First-principles data

GGA-PBEsol gives a (001) slab of ScPtAl [Pnma, No. 62] (11.3 Å thick film) a density of states within about 0.2 eV of the Fermi level of 0.623 states/eV per atom.
r²SCAN predicts that Co$_{26}$Pb [Fm$\bar{3}$m, No. 225] has a density of states within about 0.4 eV of the Fermi level of 0.760 states/eV per atom, a spin polarisation near the Fermi level of -67.77 % and a largest spin moment on one atom of 1.953 μB.
MACE-MPA-0 (machine-learned potential) predicts that SrOsO$_3$ [C2/m, No. 12] has a shear modulus (Hill average) of 38.22 GPa, a Young's modulus (Hill average) of 99.19 GPa, a Poisson's ratio (Hill average) of 0.298, a longitudinal speed of sound in a polycrystal of 4.402 km/s, a transverse speed of sound in a polycrystal of 2.362 km/s and an elastic Debye temperature of 313.0 K.
r²SCAN gives Cu substituting for Zn in ZnInGeAs3 [Cm] (1 in 6) a density of states within about 0.4 eV of the Fermi level of 0.144 states/eV per atom.
SevenNet-l3i5 (machine-learned potential) predicts that a neutral Na-on-S antisite in Na2SO3 [P-3] (36-atom cell, from the pure elements) has a defect formation energy of 5.96 eV.
rev-vdW-DF2 predicts that neutral H$_{i}$ in InGa$_2$P$_3$ [P$\bar{4}$m2, No. 115] (24-atom supercell) has a theoretical widest gap near the Fermi level of 0.627 eV and a theoretical gap between filled and empty levels of 0.000 eV.
HSE predicts that a neutral Rb vacancy (12-fold site) in Rb3Mn2Br7 [I4/mmm] (24-atom cell) (remark: not the ground state) has a theoretical widest gap near the Fermi level of 2.923 eV, a theoretical gap between filled and empty levels of 0.000 eV, a net spin moment of the cell of 19 μB and a largest spin moment on one atom of 4.497 μB.
GGA-PBEsol gives the (010) surface of CuSnSbSe3 [P21/m] (6.0 Å film) an ionization potential of 4.90 eV.
r²SCAN gives neutral V$_{N}$ in Ga$_2$NP [P$\bar{4}$m2, No. 115] (32-atom supercell) a mean outward shift of the defect site's first shell of neighbours of -0.005 Å and a largest shift of a host atom of 0.095 Å.
GGA-PBEsol gives a (110) slab of TiV$_2$Ir [F$\bar{4}$3m, No. 216] (4.3 Å thick film) a work function of 4.48 eV.
r²SCAN predicts that a (100) slab of CoPd$_5$ [Cmmm, No. 65] (3.8 Å thick film) has a density of states within about 0.2 eV of the Fermi level of 1.053 states/eV per atom, a spin polarisation near the Fermi level of -35.37 % and a largest spin moment on one atom of 2.438 μB.
r²SCAN predicts that Bi3As5Se12 [Pm] (remark: doubtful: the cell and its end members may not have kept one structure) has an energy of mixing from Bi2Se3 and As2Se3 in the Pnma structure of 27.89 meV/atom.
HSE predicts that Bi substituting for Se in Ni3Se4O10Cl2 [C2/m] (1 in 8) (remark: not the ground state) has a theoretical widest gap near the Fermi level of 1.438 eV, a theoretical gap between filled and empty levels of 1.008 eV, a net spin moment of the cell of 11 μB and a largest spin moment on one atom of 1.744 μB.
GGA-PBEsol gives Cs$_2$Sr$_2$STe$_2$ [C2/m, No. 12] a bulk modulus of 14 GPa.
HSE gives Sr$_3$Zn$_3$Al [P$\bar{1}$, No. 2] a density of states within about 0.4 eV of the Fermi level of 0.569 states/eV per atom.
HISS gives a (100) slab of ordered In$_{0.4}$Al$_{0.6}$Sb [I$\bar{4}$m2, No. 119] (4.5 Å thick film) an ionization potential of 5.53 eV.